DFT results

compound; symmetry; system; theory; remark; result
C2H6Cl5SeTa; Cmc21; +2% biaxial strain parallel to (001), zero out-of-plane strain; rVV10; doubtful; electron effective mass 4.74 m_e
half-Heusler TiNiGe; -; [111] axis strained by +2.4%, remaining dimensions unchanged; r²SCAN; -; electron effective mass 0.96 m_e
Cd2SnGeP3As; Pc; -; MACE-MPA-0 (machine-learned potential); -; "G_Hill 18.11 GPa; Young's modulus (Voigt–Reuss–Hill average) 48.92 GPa; highest Gamma-point phonon wavenumber of the calculated cell 323.7 cm-1; relative energy vs. P1 ordering 39.61 meV/atom; Poisson's ratio (Voigt–Reuss–Hill average) 0.350; aggregate compressional wave velocity V_P 4.094 km s⁻¹"
C10H10O2S2; C2/c; -0.75% isotropic strain within the (010) plane; rVV10; doubtful; reciprocal of the direction-averaged inverse hole effective mass 3.569 m_e